4H-SiC (space group P63mc), C on Si's site next to P on Si's site, 4H polytype, charge +1, C1 symmetry, local vibrational mode: the 5th highest of 7, mostly of atoms other than the defect's C and P, in a phonon gap
functional: DFT (r2SCAN)
fraction of the mode's kinetic energy on a C atom 1.68 Å from the defect C (smaller fraction of 2 such atoms): 0.05

silicon-I, substitutional B neighboring substitutional Te, charge 0, Cs but nearly C3v symmetry, local vibrational mode: the 2nd highest of 2
functional: DFT (r2SCAN)
proportion of the vibrational mode's kinetic energy localised on the boron of the defect: 0.79
fraction of the mode's kinetic energy on a Si atom 2.08 Å from the defect's B atom: 0.12
mode KE fraction on one Si at 2.07 Å from defect B (higher of 2 values): 0.04
kinetic energy fraction of the mode localized on the smaller contributor of the 2 Si neighbors at 2.07 Å from the defect B: 0.04
tilt of the defect B atom's oscillation direction away from ⟨111⟩: 20 degrees

α-quartz SiO2 (space group P3221), C on Si's site next to N on O's site, charge -1, C1 symmetry, local vibrational mode: the 2nd highest of 4, in a phonon gap
functional: DFT (r2SCAN)
remark: the structure may be metastable in r2SCAN
kinetic energy distribution (KED) fraction for one silicon atom in the vicinity of the defect: 0.03
vibration angle of the defect's C atom with respect to the c-axis: 44 degrees

β-silicon nitride, substitutional C impurity at the Si site neighboring a substitutional Hf impurity at the Si site, charge -3, C1 symmetry, local vibrational mode: the highest of 2 found about its light atoms, mainly a stretch of N-C
functional: DFT (r2SCAN)
remark: the defect has a further local mode, which wasn't calculated
proportion of the vibrational mode's kinetic energy localised on the carbon of the defect: 0.60
fraction of the mode's kinetic energy on one N atom 1.38 Å from the defect C atom: 0.31
fraction of the mode's kinetic energy on one N atom 1.43 Å from the defect C atom: 0.04
vibration angle of the defect's C atom with respect to the c-axis: 55 degrees

monoclinic hafnium oxide, substitutional Ca impurity at the Hf site neighboring H at an interstitial site, charge -1, C1 symmetry, local vibrational mode: the 3rd highest of 3, a bend or wag of H across its bond to O
functional: DFT (r2SCAN)
remark: may lie within the host's longitudinal optical band
proportion of the vibrational mode's kinetic energy localised on the hydrogen of the defect: 0.57
mode kinetic energy fraction on the larger contributor of 2 nearby O atoms: 0.13
fraction of the mode's kinetic energy on a nearby O atom (smaller contribution of 2 such atoms): 0.10
fraction of the mode's kinetic energy on one O atom 0.99 Å from the defect H atom: 0.07

hexagonal gallium nitride, substitutional Si impurity at the Ga site neighboring interstitial N, charge 0, Cs symmetry, local vibrational mode: the 11th highest of 11, in a phonon gap
functional: DFT (r2SCAN)
proportion of the vibrational mode's kinetic energy localised on the silicon of the defect: 0.20
fraction of the mode's kinetic energy on one N atom 1.45 Å from the defect N atom: 0.17
mode kinetic energy fraction on the larger contributor of 2 nearby Ga atoms: 0.14
fraction of the mode's kinetic energy on a nearby Ga atom (smaller contribution of 2 such atoms): 0.13
fraction of the mode's kinetic energy on one N atom 1.77 Å from the defect Si atom: 0.06
proportion of the vibrational mode's kinetic energy localised on the nitrogen of the defect: 0.04